{"formula": "CaY₂O₄", "sg": "Fd3̄m", "xc": "HSE06", "ΔE_f [eV/atom]": -3.54}
{"formula": "V₂Ni₃", "sg": "Cmcm", "xc": "HSE06", "remark": "doubtful: it includes the strain energy of another functional's geometry", "ΔE_f [eV/atom]": -0.17}
{"formula": "Sr₂CaLaTe₄", "sg": "P2/m", "xc": "r2SCAN+SOC", "ΔE_f [eV/atom]": -1.92}
{"formula": "V₇W₂Mo₂", "sg": "C2/m", "xc": "HSE06", "remark": "doubtful: it includes the strain energy of another functional's geometry", "ΔE_f [eV/atom]": -0.08}
{"formula": "Al₂MoW₄", "sg": "R3̄m", "xc": "PET-OMat-S (machine-learned potential)", "ΔE_f [eV/atom]": 0.02}
{"formula": "In₃Se₂S₂", "sg": "C2/m", "xc": "BEEF-vdW", "remark": "doubtful: it includes the strain energy of another functional's geometry", "ΔE_f [eV/atom]": -0.50}
{"formula": "Mg₂CdS₂Se", "sg": "Cmc2₁", "xc": "PBEsol", "ΔE_f [eV/atom]": -1.12}
{"formula": "PbRuO3", "sg": "P21/m", "xc": "SevenNet-0+D3(BJ) (machine-learned potential)", "remark": "doubtful: it relaxed to a cell whose proportions differ from the given one's by over 8%", "ΔE_f [eV/atom]": -1.01}
{"formula": "Ti₄Ru₅Ge", "sg": "P4/mmm", "xc": "SevenNet-l3i5 (machine-learned potential)", "ΔE_f [eV/atom]": -0.73}
{"formula": "VSiTe", "sg": "P4/nmm", "case": "sheet, layer count 1", "xc": "r2SCAN+D3(BJ)", "ΔE_f [eV/atom]": -0.30}
{"formula": "GeSbSe", "sg": "C2/m", "xc": "rev-vdW-DF2", "ΔE_f [eV/atom]": -0.06}
{"formula": "RuFeP2", "sg": "Pmc21", "xc": "r2SCAN+rVV10", "remark": "doubtful: it includes the strain energy of another functional's geometry", "ΔE_f [eV/atom]": -0.53}
{"formula": "MoW2Ni3P3", "sg": "Amm2", "xc": "BEEF-vdW", "ΔE_f [eV/atom]": -0.41}
{"formula": "Sr₄CaS₅", "sg": "I4/mmm", "xc": "mBEEF", "remark": "doubtful: it includes the strain energy of another functional's geometry", "ΔE_f [eV/atom]": -2.41}
{"formula": "cadmium(II) selenide", "sg": "P4₂/mnm", "xc": "LDA", "remark": "doubtful: it includes the strain energy of another functional's geometry", "ΔE_f [eV/atom]": -0.47, "measured": "CdSe (P63mc): formation enthalpy = -32.6 kcal/mol (300 K)"}
{"formula": "LaPtGa₃", "sg": "I4mm", "xc": "BEEF-vdW", "remark": "doubtful: it includes the strain energy of another functional's geometry", "ΔE_f [eV/atom]": -0.79}
{"formula": "Zr₂O", "sg": "P4₂/mnm", "xc": "r2SCAN+D3(BJ)-ATM", "ΔE_f [eV/atom]": -1.97}
{"formula": "CsCaMnCl₆", "sg": "C2", "xc": "PET-OMat-S (machine-learned potential)", "ΔE_f [eV/atom]": -1.89}
{"formula": "LuAu4", "sg": "I4/m", "xc": "PBEsol", "ΔE_f [eV/atom]": -0.60}
{"formula": "ThRuSi₃", "sg": "I4mm", "xc": "MS1", "remark": "doubtful: it includes the strain energy of another functional's geometry", "ΔE_f [eV/atom]": -0.59}
{"formula": "LaY₃Zn₃Ga", "sg": "R3m", "xc": "PBEsol", "ΔE_f [eV/atom]": -0.40}
{"formula": "TiTa₂Ge₆", "sg": "C222", "xc": "r2SCAN", "ΔE_f [eV/atom]": -0.28}
{"formula": "ruthenium oxide", "sg": "C2/m", "xc": "r2SCAN", "ΔE_f [eV/atom]": -1.10, "measured": "RuO2 (P42/mnm): formation enthalpy = -1.0523 eV/atom (298 K)"}
{"formula": "MgLaPt2Al2", "sg": "P-3m1", "xc": "r2SCAN", "ΔE_f [eV/atom]": -1.05}